First-principles data

Crystal & Symmetry & Method & Absorption cross section per unit volume of a small sphere in water from 400 to 700 nm [μm²/μm³] & Absorption cross section per unit volume of a small sphere in water from 700 to 1350 nm [μm²/μm³] \\
\hline
tetragonal FeCaB & P4/nmm, no. 129 & r2SCAN+rVV10 & 24 & 11 \\
BaY(BO3)2 & R-3 & r2SCAN & 1.6 & 9.9 \\